G0W0@ωB97X-D3(BJ)//ωB97X-D3(BJ) run on gaseous NiO(OH), name: hydroxooxonickel (remark: not checked against measurements) finished: binding energy of the occupied level numbered 7 from the HOMO, degenerate sets counted once = 12.2 eV, binding energy of the occupied level numbered 8 from the HOMO, degenerate sets counted once = 12.3 eV, binding energy of the occupied level numbered 9 from the HOMO, degenerate sets counted once = 12.3 eV, binding energy of the occupied level numbered 10 from the HOMO, degenerate sets counted once = 12.6 eV, binding energy of the occupied level numbered 11 from the HOMO, degenerate sets counted once = 12.8 eV, binding energy of the occupied level numbered 12 from the HOMO, degenerate sets counted once = 13.1 eV